Boltzmann equation in r2SCAN+rVV10, with Ca's mass set to 24.3 predicts that Cd2HgCaSe4 (space group I-42m) (temperature: 300, mass of: Ca, mass: 24.3) has a share of κ_lat due to interband phonon tunnelling at 300 K (r2SCAN, Boltzmann equation, mass substitution on one element) of 18.96 %, a four-phonon contribution to the total scattering rate of heat-carrying phonons at 300 K with one element's mass modified (BTE, r2SCAN) of 36.4 %, a phonon mean free path at 50% cumulative lattice thermal conductivity at 300 K (BTE, r2SCAN, one element's mass changed) of 5.0 nm, a r2SCAN phonon thermal conductivity in the a direction at 300 K from Boltzmann transport theory with one element's mass artificially altered of 0.65 W m-1 K-1, a b-axis lattice thermal conductivity at 300 K (BTE, r2SCAN) with the atomic mass of one element changed of 0.65 W m-1 K-1 and a c-axis lattice thermal conductivity at 300 K from the Boltzmann transport equation in r2SCAN with the atomic mass of one element altered of 0.54 W m-1 K-1. Boltzmann equation in r2SCAN, with Mg's mass set to 65.4 gives MgBe2Se3 (space group Cc) (temperature: 300, mass of: Mg, mass: 65.4) a share of κ_lat due to interband phonon tunnelling at 300 K (r2SCAN, Boltzmann equation, mass substitution on one element) of 1.19 %, a four-phonon contribution to the total scattering rate of heat-carrying phonons at 300 K with one element's mass modified (BTE, r2SCAN) of 5.4 %, a phonon mean free path at 50% cumulative lattice thermal conductivity at 300 K (BTE, r2SCAN, one element's mass changed) of 140.3 nm, a r2SCAN phonon thermal conductivity in the a direction at 300 K from Boltzmann transport theory with one element's mass artificially altered of 12.95 W m-1 K-1, a b-axis lattice thermal conductivity at 300 K (BTE, r2SCAN) with the atomic mass of one element changed of 12.40 W m-1 K-1 and a c-axis lattice thermal conductivity at 300 K from the Boltzmann transport equation in r2SCAN with the atomic mass of one element altered of 12.55 W m-1 K-1. Boltzmann equation in r2SCAN+rVV10, with Cd's mass set to 9 gives CdCu2GeTe4 (space group I-42m) (temperature: 300, mass of: Cd, mass: 9.0) a share of κ_lat due to interband phonon tunnelling at 300 K (r2SCAN, Boltzmann equation, mass substitution on one element) of 1.19 %, a four-phonon contribution to the total scattering rate of heat-carrying phonons at 300 K with one element's mass modified (BTE, r2SCAN) of 17.8 %, a phonon mean free path at 50% cumulative lattice thermal conductivity at 300 K (BTE, r2SCAN, one element's mass changed) of 107.9 nm, a r2SCAN phonon thermal conductivity in the a direction at 300 K from Boltzmann transport theory with one element's mass artificially altered of 7.14 W m-1 K-1, a b-axis lattice thermal conductivity at 300 K (BTE, r2SCAN) with the atomic mass of one element changed of 7.14 W m-1 K-1 and a c-axis lattice thermal conductivity at 300 K from the Boltzmann transport equation in r2SCAN with the atomic mass of one element altered of 5.36 W m-1 K-1. Boltzmann equation in r2SCAN, with Co's mass set to 27 predicts that 2H delafossite CoAgO2 (temperature: 300, mass of: Co, mass: 27.0) has a share of κ_lat due to interband phonon tunnelling at 300 K (r2SCAN, Boltzmann equation, mass substitution on one element) of 0.13 %, a four-phonon contribution to the total scattering rate of heat-carrying phonons at 300 K with one element's mass modified (BTE, r2SCAN) of 9.8 %, a phonon mean free path at 50% cumulative lattice thermal conductivity at 300 K (BTE, r2SCAN, one element's mass changed) of 100.1 nm, a r2SCAN phonon thermal conductivity in the a direction at 300 K from Boltzmann transport theory with one element's mass artificially altered of 105.34 W m-1 K-1, a b-axis lattice thermal conductivity at 300 K (BTE, r2SCAN) with the atomic mass of one element changed of 105.34 W m-1 K-1 and a c-axis lattice thermal conductivity at 300 K from the Boltzmann transport equation in r2SCAN with the atomic mass of one element altered of 39.90 W m-1 K-1. Boltzmann equation in r2SCAN, with Be's mass set to 40 gives BeB2C2 (space group Pmmn) (temperature: 300, grain: 20, mass of: Be, mass: 40.0) a share of κ_lat due to interband phonon tunnelling at 300 K (r2SCAN, Boltzmann equation, mass substitution on one element) of 1.19 %, a four-phonon contribution to the total scattering rate of heat-carrying phonons at 300 K with one element's mass modified (BTE, r2SCAN) of 3.5 %, a phonon mean free path at 50% cumulative lattice thermal conductivity at 300 K (BTE, r2SCAN, one element's mass changed) of 28.8 nm, a r2SCAN phonon thermal conductivity in the a direction at 300 K from Boltzmann transport theory with one element's mass artificially altered of 64.46 W m-1 K-1, a b-axis lattice thermal conductivity at 300 K (BTE, r2SCAN) with the atomic mass of one element changed of 32.13 W m-1 K-1 and a c-axis lattice thermal conductivity at 300 K from the Boltzmann transport equation in r2SCAN with the atomic mass of one element altered of 60.49 W m-1 K-1. Boltzmann equation in r2SCAN, with P's mass set to 74.9 gives B6P (space group R-3m) (temperature: 300, mass of: P, mass: 74.9) a share of κ_lat due to interband phonon tunnelling at 300 K (r2SCAN, Boltzmann equation, mass substitution on one element) of 0.19 %, a four-phonon contribution to the total scattering rate of heat-carrying phonons at 300 K with one element's mass modified (BTE, r2SCAN) of 1.1 %, a phonon mean free path at 50% cumulative lattice thermal conductivity at 300 K (BTE, r2SCAN, one element's mass changed) of 648.3 nm, a r2SCAN phonon thermal conductivity in the a direction at 300 K from Boltzmann transport theory with one element's mass artificially altered of 173.17 W m-1 K-1, a b-axis lattice thermal conductivity at 300 K (BTE, r2SCAN) with the atomic mass of one element changed of 173.17 W m-1 K-1 and a c-axis lattice thermal conductivity at 300 K from the Boltzmann transport equation in r2SCAN with the atomic mass of one element altered of 153.29 W m-1 K-1. Boltzmann equation in r2SCAN, with Sn's mass set to 72.6 predicts that chalcopyrite SnZnP2 (space group I-42d) (temperature: 300, mass of: Sn, mass: 72.6) has a share of κ_lat due to interband phonon tunnelling at 300 K (r2SCAN, Boltzmann equation, mass substitution on one element) of 0.78 %, a four-phonon contribution to the total scattering rate of heat-carrying phonons at 300 K with one element's mass modified (BTE, r2SCAN) of 11.6 %, a phonon mean free path at 50% cumulative lattice thermal conductivity at 300 K (BTE, r2SCAN, one element's mass changed) of 385.5 nm, a r2SCAN phonon thermal conductivity in the a direction at 300 K from Boltzmann transport theory with one element's mass artificially altered of 37.61 W m-1 K-1, a b-axis lattice thermal conductivity at 300 K (BTE, r2SCAN) with the atomic mass of one element changed of 37.61 W m-1 K-1 and a c-axis lattice thermal conductivity at 300 K from the Boltzmann transport equation in r2SCAN with the atomic mass of one element altered of 37.32 W m-1 K-1. Boltzmann equation in r2SCAN+rVV10, with Mg's mass set to 112.4 gives ordered Mg0.25Cd0.75Se (space group P-43m) (temperature: 300, grain: 20, mass of: Mg, mass: 112.4) a share of κ_lat due to interband phonon tunnelling at 300 K (r2SCAN, Boltzmann equation, mass substitution on one element) of 2.78 %, a four-phonon contribution to the total scattering rate of heat-carrying phonons at 300 K with one element's mass modified (BTE, r2SCAN) of 36.9 %, a phonon mean free path at 50% cumulative lattice thermal conductivity at 300 K (BTE, r2SCAN, one element's mass changed) of 121.0 nm, a r2SCAN phonon thermal conductivity in the a direction at 300 K from Boltzmann transport theory with one element's mass artificially altered of 6.28 W m-1 K-1, a b-axis lattice thermal conductivity at 300 K (BTE, r2SCAN) with the atomic mass of one element changed of 6.28 W m-1 K-1 and a c-axis lattice thermal conductivity at 300 K from the Boltzmann transport equation in r2SCAN with the atomic mass of one element altered of 6.28 W m-1 K-1. Boltzmann equation in r2SCAN+rVV10, with N's mass set to 227 predicts that AcN (space group P63mc) (temperature: 300, mass of: N, mass: 227.0) has a share of κ_lat due to interband phonon tunnelling at 300 K (r2SCAN, Boltzmann equation, mass substitution on one element) of 0.99 %, a four-phonon contribution to the total scattering rate of heat-carrying phonons at 300 K with one element's mass modified (BTE, r2SCAN) of 6.4 %, a phonon mean free path at 50% cumulative lattice thermal conductivity at 300 K (BTE, r2SCAN, one element's mass changed) of 37.6 nm, a r2SCAN phonon thermal conductivity in the a direction at 300 K from Boltzmann transport theory with one element's mass artificially altered of 6.31 W m-1 K-1, a b-axis lattice thermal conductivity at 300 K (BTE, r2SCAN) with the atomic mass of one element changed of 6.31 W m-1 K-1 and a c-axis lattice thermal conductivity at 300 K from the Boltzmann transport equation in r2SCAN with the atomic mass of one element altered of 7.98 W m-1 K-1. Boltzmann equation in r2SCAN, with Cs's mass set to 2 predicts that CsSbTeO6 (space group Imma) (temperature: 300, mass of: Cs, mass: 2.0) has a share of κ_lat due to interband phonon tunnelling at 300 K (r2SCAN, Boltzmann equation, mass substitution on one element) of 3.83 %, a four-phonon contribution to the total scattering rate of heat-carrying phonons at 300 K with one element's mass modified (BTE, r2SCAN) of 8.5 %, a phonon mean free path at 50% cumulative lattice thermal conductivity at 300 K (BTE, r2SCAN, one element's mass changed) of 101.6 nm, a r2SCAN phonon thermal conductivity in the a direction at 300 K from Boltzmann transport theory with one element's mass artificially altered of 9.59 W m-1 K-1, a b-axis lattice thermal conductivity at 300 K (BTE, r2SCAN) with the atomic mass of one element changed of 10.31 W m-1 K-1 and a c-axis lattice thermal conductivity at 300 K from the Boltzmann transport equation in r2SCAN with the atomic mass of one element altered of 9.42 W m-1 K-1. Boltzmann equation in r2SCAN, with Sc's mass set to 27 gives ZnSc2S4 (space group Fd-3m) (temperature: 300, grain: 20, mass of: Sc, mass: 27.0) a share of κ_lat due to interband phonon tunnelling at 300 K (r2SCAN, Boltzmann equation, mass substitution on one element) of 3.77 %, a four-phonon contribution to the total scattering rate of heat-carrying phonons at 300 K with one element's mass modified (BTE, r2SCAN) of 6.2 %, a phonon mean free path at 50% cumulative lattice thermal conductivity at 300 K (BTE, r2SCAN, one element's mass changed) of 141.5 nm, a r2SCAN phonon thermal conductivity in the a direction at 300 K from Boltzmann transport theory with one element's mass artificially altered of 9.57 W m-1 K-1, a b-axis lattice thermal conductivity at 300 K (BTE, r2SCAN) with the atomic mass of one element changed of 9.57 W m-1 K-1 and a c-axis lattice thermal conductivity at 300 K from the Boltzmann transport equation in r2SCAN with the atomic mass of one element altered of 9.57 W m-1 K-1. Boltzmann equation in r2SCAN, with Se's mass set to 32.1 gives Y2O2Se (space group P-3m1) (temperature: 300, mass of: Se, mass: 32.1) a share of κ_lat due to interband phonon tunnelling at 300 K (r2SCAN, Boltzmann equation, mass substitution on one element) of 0.87 %, a four-phonon contribution to the total scattering rate of heat-carrying phonons at 300 K with one element's mass modified (BTE, r2SCAN) of 3.3 %, a phonon mean free path at 50% cumulative lattice thermal conductivity at 300 K (BTE, r2SCAN, one element's mass changed) of 53.8 nm, a r2SCAN phonon thermal conductivity in the a direction at 300 K from Boltzmann transport theory with one element's mass artificially altered of 15.51 W m-1 K-1, a b-axis lattice thermal conductivity at 300 K (BTE, r2SCAN) with the atomic mass of one element changed of 15.51 W m-1 K-1 and a c-axis lattice thermal conductivity at 300 K from the Boltzmann transport equation in r2SCAN with the atomic mass of one element altered of 11.46 W m-1 K-1. Boltzmann equation in r2SCAN, with Zn's mass set to 24.3 gives Ga2ZnGeN4 (space group I-42m) (temperature: 300, mass of: Zn, mass: 24.3) a share of κ_lat due to interband phonon tunnelling at 300 K (r2SCAN, Boltzmann equation, mass substitution on one element) of 0.14 %, a four-phonon contribution to the total scattering rate of heat-carrying phonons at 300 K with one element's mass modified (BTE, r2SCAN) of 2.6 %, a phonon mean free path at 50% cumulative lattice thermal conductivity at 300 K (BTE, r2SCAN, one element's mass changed) of 394.5 nm, a r2SCAN phonon thermal conductivity in the a direction at 300 K from Boltzmann transport theory with one element's mass artificially altered of 94.91 W m-1 K-1, a b-axis lattice thermal conductivity at 300 K (BTE, r2SCAN) with the atomic mass of one element changed of 94.91 W m-1 K-1 and a c-axis lattice thermal conductivity at 300 K from the Boltzmann transport equation in r2SCAN with the atomic mass of one element altered of 103.06 W m-1 K-1. Boltzmann equation in r2SCAN, with Ga's mass set to 280 predicts that GaGeO3 (space group P-31m) (temperature: 300, mass of: Ga, mass: 280.0) has a share of κ_lat due to interband phonon tunnelling at 300 K (r2SCAN, Boltzmann equation, mass substitution on one element) of 1.00 %, a four-phonon contribution to the total scattering rate of heat-carrying phonons at 300 K with one element's mass modified (BTE, r2SCAN) of 5.0 %, a phonon mean free path at 50% cumulative lattice thermal conductivity at 300 K (BTE, r2SCAN, one element's mass changed) of 454.8 nm, a r2SCAN phonon thermal conductivity in the a direction at 300 K from Boltzmann transport theory with one element's mass artificially altered of 23.09 W m-1 K-1, a b-axis lattice thermal conductivity at 300 K (BTE, r2SCAN) with the atomic mass of one element changed of 23.09 W m-1 K-1 and a c-axis lattice thermal conductivity at 300 K from the Boltzmann transport equation in r2SCAN with the atomic mass of one element altered of 15.94 W m-1 K-1. Boltzmann equation in r2SCAN, with Be's mass set to 112 gives chalcopyrite-type BeSiP2 (temperature: 300, mass of: Be, mass: 112.0) a share of κ_lat due to interband phonon tunnelling at 300 K (r2SCAN, Boltzmann equation, mass substitution on one element) of 0.34 %, a four-phonon contribution to the total scattering rate of heat-carrying phonons at 300 K with one element's mass modified (BTE, r2SCAN) of 6.3 %, a phonon mean free path at 50% cumulative lattice thermal conductivity at 300 K (BTE, r2SCAN, one element's mass changed) of 879.7 nm, a r2SCAN phonon thermal conductivity in the a direction at 300 K from Boltzmann transport theory with one element's mass artificially altered of 39.84 W m-1 K-1, a b-axis lattice thermal conductivity at 300 K (BTE, r2SCAN) with the atomic mass of one element changed of 39.84 W m-1 K-1 and a c-axis lattice thermal conductivity at 300 K from the Boltzmann transport equation in r2SCAN with the atomic mass of one element altered of 42.87 W m-1 K-1. Boltzmann equation in r2SCAN+rVV10, with As's mass set to 118.7 predicts that chalcopyrite SnBeAs2 (space group I-42d) (temperature: 300, mass of: As, mass: 118.7) has a share of κ_lat due to interband phonon tunnelling at 300 K (r2SCAN, Boltzmann equation, mass substitution on one element) of 0.46 %, a four-phonon contribution to the total scattering rate of heat-carrying phonons at 300 K with one element's mass modified (BTE, r2SCAN) of 6.6 %, a phonon mean free path at 50% cumulative lattice thermal conductivity at 300 K (BTE, r2SCAN, one element's mass changed) of 311.5 nm, a r2SCAN phonon thermal conductivity in the a direction at 300 K from Boltzmann transport theory with one element's mass artificially altered of 24.64 W m-1 K-1, a b-axis lattice thermal conductivity at 300 K (BTE, r2SCAN) with the atomic mass of one element changed of 24.64 W m-1 K-1 and a c-axis lattice thermal conductivity at 300 K from the Boltzmann transport equation in r2SCAN with the atomic mass of one element altered of 21.45 W m-1 K-1. Boltzmann equation in r2SCAN, with B's mass set to 1 gives YMoB4 (space group Pbam) (temperature: 300, mass of: B, mass: 1.0) a share of κ_lat due to interband phonon tunnelling at 300 K (r2SCAN, Boltzmann equation, mass substitution on one element) of 0.07 %, a four-phonon contribution to the total scattering rate of heat-carrying phonons at 300 K with one element's mass modified (BTE, r2SCAN) of 4.6 %, a phonon mean free path at 50% cumulative lattice thermal conductivity at 300 K (BTE, r2SCAN, one element's mass changed) of 724.3 nm, a r2SCAN phonon thermal conductivity in the a direction at 300 K from Boltzmann transport theory with one element's mass artificially altered of 143.63 W m-1 K-1, a b-axis lattice thermal conductivity at 300 K (BTE, r2SCAN) with the atomic mass of one element changed of 124.01 W m-1 K-1 and a c-axis lattice thermal conductivity at 300 K from the Boltzmann transport equation in r2SCAN with the atomic mass of one element altered of 152.87 W m-1 K-1. Boltzmann equation in r2SCAN, with La's mass set to 40.1 predicts that LaCa2KF8 (space group P4/mmm) (temperature: 300, mass of: La, mass: 40.1) has a share of κ_lat due to interband phonon tunnelling at 300 K (r2SCAN, Boltzmann equation, mass substitution on one element) of 16.44 %, a four-phonon contribution to the total scattering rate of heat-carrying phonons at 300 K with one element's mass modified (BTE, r2SCAN) of 11.0 %, a phonon mean free path at 50% cumulative lattice thermal conductivity at 300 K (BTE, r2SCAN, one element's mass changed) of 10.0 nm, a r2SCAN phonon thermal conductivity in the a direction at 300 K from Boltzmann transport theory with one element's mass artificially altered of 3.64 W m-1 K-1, a b-axis lattice thermal conductivity at 300 K (BTE, r2SCAN) with the atomic mass of one element changed of 3.64 W m-1 K-1 and a c-axis lattice thermal conductivity at 300 K from the Boltzmann transport equation in r2SCAN with the atomic mass of one element altered of 4.07 W m-1 K-1. Boltzmann equation in r2SCAN, with Si's mass set to 72 gives AlSiP (space group R3m) (temperature: 300, mass of: Si, mass: 72.0) a share of κ_lat due to interband phonon tunnelling at 300 K (r2SCAN, Boltzmann equation, mass substitution on one element) of 0.14 %, a four-phonon contribution to the total scattering rate of heat-carrying phonons at 300 K with one element's mass modified (BTE, r2SCAN) of 6.5 %, a phonon mean free path at 50% cumulative lattice thermal conductivity at 300 K (BTE, r2SCAN, one element's mass changed) of 187.3 nm, a r2SCAN phonon thermal conductivity in the a direction at 300 K from Boltzmann transport theory with one element's mass artificially altered of 62.91 W m-1 K-1, a b-axis lattice thermal conductivity at 300 K (BTE, r2SCAN) with the atomic mass of one element changed of 62.91 W m-1 K-1 and a c-axis lattice thermal conductivity at 300 K from the Boltzmann transport equation in r2SCAN with the atomic mass of one element altered of 34.38 W m-1 K-1. Boltzmann equation in r2SCAN+rVV10, with Zn's mass set to 24.3 gives ordered Mg0.8Zn0.2Se (space group Cmc21) (temperature: 300, mass of: Zn, mass: 24.3) a share of κ_lat due to interband phonon tunnelling at 300 K (r2SCAN, Boltzmann equation, mass substitution on one element) of 2.36 %, a four-phonon contribution to the total scattering rate of heat-carrying phonons at 300 K with one element's mass modified (BTE, r2SCAN) of 16.9 %, a phonon mean free path at 50% cumulative lattice thermal conductivity at 300 K (BTE, r2SCAN, one element's mass changed) of 89.5 nm, a r2SCAN phonon thermal conductivity in the a direction at 300 K from Boltzmann transport theory with one element's mass artificially altered of 11.97 W m-1 K-1, a b-axis lattice thermal conductivity at 300 K (BTE, r2SCAN) with the atomic mass of one element changed of 13.74 W m-1 K-1 and a c-axis lattice thermal conductivity at 300 K from the Boltzmann transport equation in r2SCAN with the atomic mass of one element altered of 16.16 W m-1 K-1. Boltzmann equation in r2SCAN+rVV10, with Be's mass set to 112.4 gives ordered BeTe0.6Se0.4 (space group C2) (temperature: 300, mass of: Be, mass: 112.4) a share of κ_lat due to interband phonon tunnelling at 300 K (r2SCAN, Boltzmann equation, mass substitution on one element) of 1.14 %, a four-phonon contribution to the total scattering rate of heat-carrying phonons at 300 K with one element's mass modified (BTE, r2SCAN) of 5.4 %, a phonon mean free path at 50% cumulative lattice thermal conductivity at 300 K (BTE, r2SCAN, one element's mass changed) of 143.6 nm, a r2SCAN phonon thermal conductivity in the a direction at 300 K from Boltzmann transport theory with one element's mass artificially altered of 17.17 W m-1 K-1, a b-axis lattice thermal conductivity at 300 K (BTE, r2SCAN) with the atomic mass of one element changed of 16.56 W m-1 K-1 and a c-axis lattice thermal conductivity at 300 K from the Boltzmann transport equation in r2SCAN with the atomic mass of one element altered of 17.91 W m-1 K-1. Boltzmann equation in r2SCAN+rVV10, with Ga's mass set to 115 gives Mg2Ga2S5 (space group P-3m1) (temperature: 300, mass of: Ga, mass: 115.0) a share of κ_lat due to interband phonon tunnelling at 300 K (r2SCAN, Boltzmann equation, mass substitution on one element) of 2.13 %, a four-phonon contribution to the total scattering rate of heat-carrying phonons at 300 K with one element's mass modified (BTE, r2SCAN) of 6.9 %, a phonon mean free path at 50% cumulative lattice thermal conductivity at 300 K (BTE, r2SCAN, one element's mass changed) of 39.9 nm, a r2SCAN phonon thermal conductivity in the a direction at 300 K from Boltzmann transport theory with one element's mass artificially altered of 12.96 W m-1 K-1, a b-axis lattice thermal conductivity at 300 K (BTE, r2SCAN) with the atomic mass of one element changed of 12.96 W m-1 K-1 and a c-axis lattice thermal conductivity at 300 K from the Boltzmann transport equation in r2SCAN with the atomic mass of one element altered of 1.35 W m-1 K-1. Boltzmann equation in r2SCAN, with Ti's mass set to 72.6 gives TiGeO4 (space group Cmmm) (temperature: 300, mass of: Ti, mass: 72.6) a share of κ_lat due to interband phonon tunnelling at 300 K (r2SCAN, Boltzmann equation, mass substitution on one element) of 2.40 %, a four-phonon contribution to the total scattering rate of heat-carrying phonons at 300 K with one element's mass modified (BTE, r2SCAN) of 6.5 %, a phonon mean free path at 50% cumulative lattice thermal conductivity at 300 K (BTE, r2SCAN, one element's mass changed) of 24.0 nm, a r2SCAN phonon thermal conductivity in the a direction at 300 K from Boltzmann transport theory with one element's mass artificially altered of 13.85 W m-1 K-1, a b-axis lattice thermal conductivity at 300 K (BTE, r2SCAN) with the atomic mass of one element changed of 15.37 W m-1 K-1 and a c-axis lattice thermal conductivity at 300 K from the Boltzmann transport equation in r2SCAN with the atomic mass of one element altered of 27.74 W m-1 K-1. Boltzmann equation in r2SCAN, with Mg's mass set to 112.4 gives Mg4Te3Se (space group P-4m2) (temperature: 300, mass of: Mg, mass: 112.4) a share of κ_lat due to interband phonon tunnelling at 300 K (r2SCAN, Boltzmann equation, mass substitution on one element) of 1.21 %, a four-phonon contribution to the total scattering rate of heat-carrying phonons at 300 K with one element's mass modified (BTE, r2SCAN) of 14.2 %, a phonon mean free path at 50% cumulative lattice thermal conductivity at 300 K (BTE, r2SCAN, one element's mass changed) of 91.0 nm, a r2SCAN phonon thermal conductivity in the a direction at 300 K from Boltzmann transport theory with one element's mass artificially altered of 7.18 W m-1 K-1, a b-axis lattice thermal conductivity at 300 K (BTE, r2SCAN) with the atomic mass of one element changed of 7.18 W m-1 K-1 and a c-axis lattice thermal conductivity at 300 K from the Boltzmann transport equation in r2SCAN with the atomic mass of one element altered of 6.16 W m-1 K-1. Boltzmann equation in r2SCAN, with Li's mass set to 63.5 predicts that Li2ZnSiTe4 (space group I-42m) (temperature: 300, mass of: Li, mass: 63.5) has a share of κ_lat due to interband phonon tunnelling at 300 K (r2SCAN, Boltzmann equation, mass substitution on one element) of 2.50 %, a four-phonon contribution to the total scattering rate of heat-carrying phonons at 300 K with one element's mass modified (BTE, r2SCAN) of 14.7 %, a phonon mean free path at 50% cumulative lattice thermal conductivity at 300 K (BTE, r2SCAN, one element's mass changed) of 53.3 nm, a r2SCAN phonon thermal conductivity in the a direction at 300 K from Boltzmann transport theory with one element's mass artificially altered of 4.08 W m-1 K-1, a b-axis lattice thermal conductivity at 300 K (BTE, r2SCAN) with the atomic mass of one element changed of 4.08 W m-1 K-1 and a c-axis lattice thermal conductivity at 300 K from the Boltzmann transport equation in r2SCAN with the atomic mass of one element altered of 2.07 W m-1 K-1. Boltzmann equation in r2SCAN, with Mg's mass set to 65.4 gives MoMg3N4 (space group Pmn21) (temperature: 300, grain: 20, mass of: Mg, mass: 65.4) a share of κ_lat due to interband phonon tunnelling at 300 K (r2SCAN, Boltzmann equation, mass substitution on one element) of 1.00 %, a four-phonon contribution to the total scattering rate of heat-carrying phonons at 300 K with one element's mass modified (BTE, r2SCAN) of 3.0 %, a phonon mean free path at 50% cumulative lattice thermal conductivity at 300 K (BTE, r2SCAN, one element's mass changed) of 166.8 nm, a r2SCAN phonon thermal conductivity in the a direction at 300 K from Boltzmann transport theory with one element's mass artificially altered of 32.75 W m-1 K-1, a b-axis lattice thermal conductivity at 300 K (BTE, r2SCAN) with the atomic mass of one element changed of 28.51 W m-1 K-1 and a c-axis lattice thermal conductivity at 300 K from the Boltzmann transport equation in r2SCAN with the atomic mass of one element altered of 33.74 W m-1 K-1. Boltzmann equation in r2SCAN, with H's mass set to 4.7 predicts that Li3AlH6 (space group R-3) (temperature: 300, mass of: H, mass: 4.7) has a share of κ_lat due to interband phonon tunnelling at 300 K (r2SCAN, Boltzmann equation, mass substitution on one element) of 17.60 %, a four-phonon contribution to the total scattering rate of heat-carrying phonons at 300 K with one element's mass modified (BTE, r2SCAN) of 8.8 %, a phonon mean free path at 50% cumulative lattice thermal conductivity at 300 K (BTE, r2SCAN, one element's mass changed) of 17.3 nm, a r2SCAN phonon thermal conductivity in the a direction at 300 K from Boltzmann transport theory with one element's mass artificially altered of 4.47 W m-1 K-1, a b-axis lattice thermal conductivity at 300 K (BTE, r2SCAN) with the atomic mass of one element changed of 4.47 W m-1 K-1 and a c-axis lattice thermal conductivity at 300 K from the Boltzmann transport equation in r2SCAN with the atomic mass of one element altered of 4.57 W m-1 K-1. Boltzmann equation in r2SCAN, with Ta's mass set to 92.9 predicts that Ta2O5 (space group Pmmn) (temperature: 300, mass of: Ta, mass: 92.9) has a share of κ_lat due to interband phonon tunnelling at 300 K (r2SCAN, Boltzmann equation, mass substitution on one element) of 5.97 %, a four-phonon contribution to the total scattering rate of heat-carrying phonons at 300 K with one element's mass modified (BTE, r2SCAN) of 10.8 %, a phonon mean free path at 50% cumulative lattice thermal conductivity at 300 K (BTE, r2SCAN, one element's mass changed) of 17.2 nm, a r2SCAN phonon thermal conductivity in the a direction at 300 K from Boltzmann transport theory with one element's mass artificially altered of 11.22 W m-1 K-1, a b-axis lattice thermal conductivity at 300 K (BTE, r2SCAN) with the atomic mass of one element changed of 5.88 W m-1 K-1 and a c-axis lattice thermal conductivity at 300 K from the Boltzmann transport equation in r2SCAN with the atomic mass of one element altered of 16.76 W m-1 K-1. Boltzmann equation in r2SCAN, with As's mass set to 207 gives Mg2Si2AsP3 (space group C2) (temperature: 300, mass of: As, mass: 207.0) a share of κ_lat due to interband phonon tunnelling at 300 K (r2SCAN, Boltzmann equation, mass substitution on one element) of 0.68 %, a four-phonon contribution to the total scattering rate of heat-carrying phonons at 300 K with one element's mass modified (BTE, r2SCAN) of 5.7 %, a phonon mean free path at 50% cumulative lattice thermal conductivity at 300 K (BTE, r2SCAN, one element's mass changed) of 307.6 nm, a r2SCAN phonon thermal conductivity in the a direction at 300 K from Boltzmann transport theory with one element's mass artificially altered of 13.54 W m-1 K-1, a b-axis lattice thermal conductivity at 300 K (BTE, r2SCAN) with the atomic mass of one element changed of 12.75 W m-1 K-1 and a c-axis lattice thermal conductivity at 300 K from the Boltzmann transport equation in r2SCAN with the atomic mass of one element altered of 15.14 W m-1 K-1. Boltzmann equation in r2SCAN, with Cd's mass set to 65.4 gives rhombohedral SnCdO3 (temperature: 300, mass of: Cd, mass: 65.4) a share of κ_lat due to interband phonon tunnelling at 300 K (r2SCAN, Boltzmann equation, mass substitution on one element) of 2.97 %, a four-phonon contribution to the total scattering rate of heat-carrying phonons at 300 K with one element's mass modified (BTE, r2SCAN) of 7.9 %, a phonon mean free path at 50% cumulative lattice thermal conductivity at 300 K (BTE, r2SCAN, one element's mass changed) of 73.9 nm, a r2SCAN phonon thermal conductivity in the a direction at 300 K from Boltzmann transport theory with one element's mass artificially altered of 10.29 W m-1 K-1, a b-axis lattice thermal conductivity at 300 K (BTE, r2SCAN) with the atomic mass of one element changed of 10.29 W m-1 K-1 and a c-axis lattice thermal conductivity at 300 K from the Boltzmann transport equation in r2SCAN with the atomic mass of one element altered of 6.66 W m-1 K-1. Boltzmann equation in r2SCAN, with Ca's mass set to 137.3 gives CaTi(BO3)2 (space group R-3) (temperature: 300, mass of: Ca, mass: 137.3) a share of κ_lat due to interband phonon tunnelling at 300 K (r2SCAN, Boltzmann equation, mass substitution on one element) of 4.44 %, a four-phonon contribution to the total scattering rate of heat-carrying phonons at 300 K with one element's mass modified (BTE, r2SCAN) of 6.6 %, a phonon mean free path at 50% cumulative lattice thermal conductivity at 300 K (BTE, r2SCAN, one element's mass changed) of 38.5 nm, a r2SCAN phonon thermal conductivity in the a direction at 300 K from Boltzmann transport theory with one element's mass artificially altered of 7.78 W m-1 K-1, a b-axis lattice thermal conductivity at 300 K (BTE, r2SCAN) with the atomic mass of one element changed of 7.78 W m-1 K-1 and a c-axis lattice thermal conductivity at 300 K from the Boltzmann transport equation in r2SCAN with the atomic mass of one element altered of 5.03 W m-1 K-1. Boltzmann equation in r2SCAN, with Sn's mass set to 28.1 predicts that SnZnLi2Te4 (space group I-42m) (temperature: 300, mass of: Sn, mass: 28.1) has a share of κ_lat due to interband phonon tunnelling at 300 K (r2SCAN, Boltzmann equation, mass substitution on one element) of 1.43 %, a four-phonon contribution to the total scattering rate of heat-carrying phonons at 300 K with one element's mass modified (BTE, r2SCAN) of 19.0 %, a phonon mean free path at 50% cumulative lattice thermal conductivity at 300 K (BTE, r2SCAN, one element's mass changed) of 55.1 nm, a r2SCAN phonon thermal conductivity in the a direction at 300 K from Boltzmann transport theory with one element's mass artificially altered of 6.92 W m-1 K-1, a b-axis lattice thermal conductivity at 300 K (BTE, r2SCAN) with the atomic mass of one element changed of 6.92 W m-1 K-1 and a c-axis lattice thermal conductivity at 300 K from the Boltzmann transport equation in r2SCAN with the atomic mass of one element altered of 3.21 W m-1 K-1.